The (V_Sc–Al_Sc) defect complex in cubic Sc2O3 (Ia-3) (charge 0, C1 symmetry) was studied in RPBE at r²SCAN's lattice, where its interatomic distance d_Al–O from the defect Al, averaged over 2 adjacent O atoms equals 1.824 Å and its d(O–O) at the defect equals 1.350 Å.